Task: estimate the r²SCAN+rVV10 result for tetragonal LaIrC [P4/mmm].
Answer: formation enthalpy -0.50 eV per atom